Simulation summary

At the DFT (r2SCAN) level, NbRh2Pt6 (P4_2/mnm) shows a minimum Rh–Pt interatomic distance of 2.70 angstrom, a minimum Nb–Rh interatomic distance of 2.72 angstrom and a minimum Nb–Pt interatomic distance of 2.74 angstrom. According to DFT (r2SCAN), CaCrMnP2 (I-4m2) has a minimum Cr–P interatomic distance of 2.39 angstrom, a minimum Mn–P interatomic distance of 2.39 angstrom and a minimum Ca–P interatomic distance of 3.16 angstrom. At the DFT (r2SCAN) level, Ca6PdAu5 (Cmmm) shows a minimum Ca–Au interatomic distance of 3.06 angstrom and a minimum Ca–Pd interatomic distance of 3.09 angstrom. At the r²SCAN+rVV10 level, C20H10N4O4 (Cmce) shows a minimum C–H interatomic distance of 1.08 angstrom, a minimum C–O interatomic distance of 1.21 angstrom, a minimum C–N interatomic distance of 1.34 angstrom and a minimum C–C interatomic distance of 1.39 angstrom. According to r²SCAN+rVV10, C15H10Cl3HgN3O (P-1) has a minimum N–H interatomic distance of 1.02 angstrom, a minimum C–H interatomic distance of 1.08 angstrom, a minimum C–O interatomic distance of 1.23 angstrom, a minimum C–N interatomic distance of 1.32 angstrom, a minimum C–C interatomic distance of 1.37 angstrom and a minimum C–Cl interatomic distance of 1.74 angstrom. According to r²SCAN+rVV10, MgInSb (Pnma) has a minimum Mg–Sb interatomic distance of 2.84 angstrom and a minimum In–Sb interatomic distance of 3.10 angstrom. At the r²SCAN+rVV10 level, La3BiTe2 (Cmmm) shows a minimum La–Bi interatomic distance of 3.25 angstrom and a minimum La–Te interatomic distance of 3.25 angstrom. At the DFT (r2SCAN) level, ScHfCo2 (Fm-3m) shows a minimum Hf–Co interatomic distance of 2.73 angstrom and a minimum Sc–Co interatomic distance of 2.73 angstrom. At the DFT (r2SCAN) level, Ta2NbV (P4/mmm) shows a minimum Ta–V interatomic distance of 2.78 angstrom and a minimum Ta–Nb interatomic distance of 2.85 angstrom. At the DFT (r2SCAN) level, SrLaMg2 (P4/mmm) shows a minimum La–Mg interatomic distance of 3.54 angstrom and a minimum Sr–Mg interatomic distance of 3.54 angstrom. At the DFT (r2SCAN) level, Cu2GaS3 (Cc) shows a minimum Cu–S interatomic distance of 2.25 angstrom and a minimum Ga–S interatomic distance of 2.27 angstrom. According to r²SCAN+rVV10, Rb3TlPu3Se8 (R-3m) has a minimum Pu–Se interatomic distance of 2.87 angstrom, a minimum Tl–Se interatomic distance of 2.92 angstrom and a minimum Rb–Se interatomic distance of 3.41 angstrom. At the DFT (r2SCAN) level, CrIr5P (P4/mmm) shows a minimum Ir–P interatomic distance of 2.40 angstrom, a minimum Cr–Ir interatomic distance of 2.69 angstrom and a minimum Ir–Ir interatomic distance of 2.69 angstrom. At the DFT (r2SCAN) level, MgZr6In (Pm-3) shows a minimum Zr–Zr interatomic distance of 2.82 angstrom, a minimum Mg–Zr interatomic distance of 3.16 angstrom and a minimum Zr–In interatomic distance of 3.16 angstrom. At the DFT (r2SCAN) level, Hf6CrSb2 (P-62m) shows a minimum Hf–Cr interatomic distance of 2.63 angstrom and a minimum Hf–Sb interatomic distance of 2.97 angstrom. According to DFT (r2SCAN), EuAcMg2 (P4/mmm) has a minimum Ac–Mg interatomic distance of 3.54 angstrom and a minimum Eu–Mg interatomic distance of 3.54 angstrom. At the DFT (r2SCAN) level, MgPd2Pt (Fm-3m) shows a minimum Mg–Pd interatomic distance of 2.72 angstrom and a minimum Pd–Pt interatomic distance of 2.72 angstrom. At the DFT (r2SCAN) level, CrB (chromium monoboride) (Pnma) shows a minimum B–B interatomic distance of 1.78 angstrom and a minimum Cr–B interatomic distance of 2.16 angstrom. According to r²SCAN+rVV10, BaInBi3 (Pmn2_1) has a minimum In–Bi interatomic distance of 2.95 angstrom and a minimum Ba–Bi interatomic distance of 3.52 angstrom. At the DFT (r2SCAN) level, Zr5MnBi3 (P-62m) shows a minimum Mn–Mn interatomic distance of 2.49 angstrom, a minimum Zr–Mn interatomic distance of 2.78 angstrom, a minimum Zr–Zr interatomic distance of 2.91 angstrom and a minimum Zr–Bi interatomic distance of 2.99 angstrom. At the r²SCAN+rVV10 level, C14H11IN2S (P-1) shows a minimum C–H interatomic distance of 1.08 angstrom, a minimum C–N interatomic distance of 1.33 angstrom, a minimum C–C interatomic distance of 1.36 angstrom, a minimum C–S interatomic distance of 1.73 angstrom and a minimum C–I interatomic distance of 2.09 angstrom. According to DFT (r2SCAN), La2YSc (C2/m) has a minimum La–Sc interatomic distance of 3.44 angstrom and a minimum La–Y interatomic distance of 3.48 angstrom. At the DFT (r2SCAN) level, CrPd5Bi (P4/mmm) shows a minimum Cr–Pd interatomic distance of 2.76 angstrom, a minimum Pd–Pd interatomic distance of 2.76 angstrom and a minimum Pd–Bi interatomic distance of 2.77 angstrom. According to DFT (r2SCAN), Zr4RhPd (P4/mcc) has a minimum Pd–Pd interatomic distance of 2.76 angstrom, a minimum Rh–Rh interatomic distance of 2.76 angstrom and a minimum Zr–Rh interatomic distance of 2.79 angstrom. At the DFT (r2SCAN) level, Ba2Sr2Cu3CoO12 (Pm) shows a minimum Co–O interatomic distance of 1.84 angstrom, a minimum Cu–O interatomic distance of 1.93 angstrom, a minimum Sr–O interatomic distance of 2.64 angstrom and a minimum Ba–O interatomic distance of 2.72 angstrom. At the DFT (r2SCAN) level, BaLa2Ti3O10 (Cmcm) shows a minimum Ti–O interatomic distance of 1.75 angstrom, a minimum La–O interatomic distance of 2.44 angstrom and a minimum Ba–O interatomic distance of 2.67 angstrom. At the r²SCAN+rVV10 level, K3BiP2S8 (P2_12_12_1) shows a minimum P–S interatomic distance of 1.99 angstrom, a minimum Bi–S interatomic distance of 2.70 angstrom and a minimum K–S interatomic distance of 3.05 angstrom. According to DFT (r2SCAN), Γ phase (Fe4Zn9) has a minimum Fe–Fe interatomic distance of 2.46 angstrom, a minimum Zn–Zn interatomic distance of 2.54 angstrom and a minimum Fe–Zn interatomic distance of 2.56 angstrom. At the DFT (r2SCAN) level, Na3PaF8 (sodium octafluoroprotactinate) (Pm-3m) shows a minimum Pa–F interatomic distance of 2.21 angstrom and a minimum Na–F interatomic distance of 2.40 angstrom. According to r²SCAN+rVV10, Rb(H2Se)(SeH) (Cmc2_1) has a minimum H–Se interatomic distance of 1.48 angstrom and a minimum Rb–Se interatomic distance of 3.52 angstrom. According to DFT (r2SCAN), SrAuZn2Ge (I4mm) has a minimum Zn–Ge interatomic distance of 2.57 angstrom, a minimum Au–Ge interatomic distance of 2.61 angstrom and a minimum Sr–Ge interatomic distance of 3.31 angstrom. At the DFT (r2SCAN) level, YZn2Ga (P63/mmc) shows a minimum Zn–Ga interatomic distance of 2.61 angstrom and a minimum Y–Zn interatomic distance of 2.90 angstrom.